Crystal  Space group  Theory  Result
UReB3  P63/mmc  r²SCAN  average interband ε₂ between 800 and 2500 nm 36
IrNb3Ru2  #65  r²SCAN  unscreened free-electron (Drude) plasma energy 6.18 eV; smallest principal value of unscreened ħω_p 5.90 eV; energy of the lowest-lying plasmon 12.29 eV; total solar absorptance of an opaque surface 36 %; T_lum (film thickness 10 nm) 11 %; spectral width of the hyperbolic regime 0.00 eV
As2Co2O8Sr  #148  r²SCAN+U  first-neighbor distance r(As–O) 1.66 Å; first-neighbor distance r(Co–O) 2.07 Å; first-neighbor distance r(Sr–O) 2.90 Å
AuCoSe2  #11  r²SCAN  Co 3d electron count per atom (filled states) 7.7; occupied Co 3d band center relative to the Fermi level -2.12 eV; Au 5d electron count per atom (filled states) 9.6; occupied Au 5d band center relative to the Fermi level -3.75 eV; Se 4p electron count per atom (filled states) 4.5; occupied Se 4p band center relative to the Fermi level -4.15 eV
As3GeIr4La2  #115  r²SCAN  Ge quadrupolar coupling magnitude 33.1 MHz; highest ν_NQR(Ge) 5.52 MHz
C2H9GeNO  Pnma  r²SCAN+rVV10  electron effective mass along b 0.79 m_e; electron effective mass along [100] 0.91 m_e; me*[001] 1.1 m_e
TaTe4Zr  #164  r²SCAN+rVV10  Te 5p electron count per atom (filled states) 4.3; occupied Te 5p band center relative to the Fermi level -3.08 eV
InLa4  #87  r²SCAN  C11 59.9 GPa; C12 25.9 GPa; C13 24.4 GPa; C33 58.1 GPa; C44 23.9 GPa; C66 19.0 GPa